DFT-LDA gives neutral interstitial Cs (Cs_i) in ordered Cs0.5K0.5TlO [P-1] (36-atom supercell) a calculated maximum gap around the Fermi energy of 1.151 eV and a calculated energy gap between occupied and unoccupied states of 0.000 eV.
rVV10 gives a 2D sheet of MgSiTe3 [R3m] (1 ML) a formation energy of -0.09 eV per atom.
DFT (PBEsol) predicts that HgB2CSi [Pmn21] has a mean atomic volume of 13.5 Å^3/atom.
DFT-LDA predicts that the neutral O vacancy (V_O) (next to 1 Ti) in ordered PbZr0.5Ti0.5O3 [P4mm] (pure-element reservoirs, 30-atom supercell) has an E_form of 4.85 eV.
DFT (PBE) gives a 2D sheet of Sb2SeS2 a cell length a of 3.970 angstrom, a unit-cell parameter b of 6.881 angstrom, a ⟨dNN⟩ of 2.751 angstrom, an out-of-plane distance between the outermost atoms of 6.692 angstrom, an average distance d_avg from Se to the 3 nearest atoms of 3.002 angstrom and an average distance d_avg from S to the 3 nearest atoms of 2.690 angstrom.
r2SCAN meta-GGA gives the neutral Sb vacancy (V_Sb) (next to 2 Ga and 2 In) in ordered In0.25Ga0.75Sb0.75As0.25 [Amm2] (32-atom supercell) an average outward breathing displacement of the defect's nearest neighbours of -0.393 angstrom and a displacement d_max of the most displaced host atom of 0.750 angstrom.
PBE+D3(BJ) gives a 2D sheet of ordered In0.5Ga0.5S0.5Se0.5 [R3m] (2 monolayers) (remark: doubtful) an E_vac − E_VBM of 5.30 eV.
RPBE predicts that the (11-20) facet of WCo intermetallic [P-6m2] (5.4-Å-thick slab) has a magnetic moment of 0.30 Bohr magnetons per atom.